Computed values

When the gas-phase dissociative ionization e⁻ + GeH2(tBu) → GeH(tBu) + H⁺ + 2 e⁻ is calculated with r2SCAN-D4//ωB97X-D3(BJ) (remark: not checked against measurements), the minimum energy thermochemically required for the reaction at 0 K is 16.18 eV.
When e + GeO2 → O + GeO+ + 2e (dissociative ionization, gas phase) is calculated with B2GP-PLYP-D3(BJ)//ωB97X-D3(BJ) (remark: not checked against measurements), the minimum energy thermochemically required for the reaction at 0 K is 13.95 eV.
When the gas-phase reaction SiI3N(C(CH3)(NCH3))(CH3) → SiI2N(C(CH3)(NCH3))(CH3) + I is calculated with a collision-limit estimate on r2SCAN-D4//PBE0-D3(BJ) with Lindemann falloff (remark: not checked against measurements), the log10 of the upper limit to the rate constant in s⁻¹ at 300 °C in 100 Pa of N2 is -5.2.
We ran LAK on r2SCAN geometries on an O atom (bonded to 2 In and 1 Ga at 1.82 to 2.10 Å) in amorphous InGaZnO_x (In/Ga/Zn molar ratio 1/2/1) (quenched, defect-free, sample ID 2) (remark: such values missed their lab check; a learned potential made the glass) and found that its C_Q (e²qQ/h) of ¹⁷O is 5.04 MHz.
When the reaction Hf* + 4 Cl* + DME(g) → Hf vacancy + HfCl4(DME)(g) (DME = 1,2-dimethoxyethane) at a top Hf atom (originally bonded to 4 O and 3 Cl) on chlorinated (-111)-oriented slab of monoclinic HfO2 with 9.2 × 10¹⁴ chlorine atoms per cm² (cell area 1.31 nm²) is calculated with HSE06-D3(BJ)//r2SCAN+rVV10 (remark: not checked against measurements; includes the strain of a crowded layer; may include a rearrangement of the surface), the overall ΔE per removed atom is 0.65 eV.
We ran binary-encounter-Bethe (BEB) theory on Hartree-Fock orbitals with an ωB97M-V threshold on gaseous HfCp2(OMe) (name: bis(cyclopentadienyl)(methoxo)hafnium) (remark: not checked against measurements; Hartree-Fock's electronic state may differ from DFT's) and found that its ⟨σ_ion v⟩ for Maxwellian electrons at kT_e = 2 eV is 2.6e-15 m³/s, its ⟨σ_ion v⟩ for Maxwellian electrons at kT_e = 3 eV is 1.2e-14 m³/s, its ⟨σ_ion v⟩ for Maxwellian electrons at kT_e = 5 eV is 5.5e-14 m³/s and its ⟨σ_ion v⟩ for Maxwellian electrons at kT_e = 10 eV is 2.3e-13 m³/s.
When Al-site Os (Os_{Al}) in sapphire (Al2O3) (μ_tot(q = +2) = 3 μB, μ_tot(q = +1) = 2 μB) is calculated with DD-r2SCAN (remark: such barriers missed their lab check, and real ones can be far lower), the classical hole capture barrier at charge +1 from the configuration coordinate diagram is 1.03 eV and the ΔEb for h⁺ capture (Marcus), initial charge state +1 is 0.95 eV.
When Al–N(CH3)3 bond cleavage, Al(N(CH3)3)* → Al* + N(CH3)3*, on Al/Co-terminated CoAl (110) is calculated with r2SCAN+rVV10//rev-vdW-DF2 (remark: this method puts whole depositions too far uphill; the slab's lower magnetic state isn't used), the reaction energy at infinite separation of the adsorbed species is 0.78 eV.